Computed values

Compound & Space group & Method & Density of states N(E) averaged over approximately E$_{F}$ ± 0.2 eV [states/eV per atom] \\
\hline
Pd-Cu-Ag compound Pd$_{4}$CuAg & C2/m & r2SCAN meta-GGA & 1.139 \\